HISS run on Si dangling bond (backed by two O and one Si) with added O near the interface of SiO2 on Si(001) (model 2), depth in a-SiO2 = 0.9 Å, relative to interface 1 (remark: one site in one model; shallow levels aren't counted; a lower structure may be missing; the passivant also bonds to other atoms) finished: energetically favored charge state with EF at the VBM of silicon = 1 e, most stable charge state for a Fermi level at the Si conduction-band edge = -1 e